DFT results

When VNbCB in R3m, #160 is calculated with r2SCAN+rVV10, the average DOS within approximately ±0.2 eV of the Fermi level is 0.458 states/eV per atom and the average band velocity magnitude at EF is 3.921 10⁵ m/s.

When Mn7Co in Cmmm, #65 is calculated with PBE, the average DOS within approximately ±0.2 eV of the Fermi level is 1.526 states/eV per atom, the spin polarisation near the Fermi level is 74.49 % and the largest on-site spin moment is 2.119 Bohr magnetons.

We ran PBE on a 2D slab of TiSnSe4 and found that its average DOS within approximately ±0.2 eV of the Fermi level is 0.231 states/eV per atom.

We ran r2SCAN on Ta4VC5 in C2/m, #12 (pressurized to 3 GPa) and found that its average DOS within approximately ±0.2 eV of the Fermi level is 0.327 states/eV per atom.

When SbGaNP in Pm, #6 (+1.5% axial strain in the [001] direction) is calculated with PBEsol, the average DOS within approximately ±0.2 eV of the Fermi level is 0.116 states/eV per atom, the strain energy is 0.685 meV atom⁻¹ and the applied uniaxial stress (σ > 0 for tension) is 0.784 GPa.

When Sn3SiC2 in P3m1 is calculated with rev-vdW-DF2, the average DOS within approximately ±0.2 eV of the Fermi level is 0.320 states/eV per atom.

When TiTaAl6 in Cmmm, #65 (biaxially strained by +1.5% in the (001) plane) is calculated with PBE, the average DOS within approximately ±0.2 eV of the Fermi level is 0.286 states/eV per atom.

We ran rSCAN on LiIn in Fd-3m, #227 and found that its average DOS within approximately ±0.2 eV of the Fermi level is 0.180 states/eV per atom and its average band velocity magnitude at EF is 5.799 10⁵ m/s.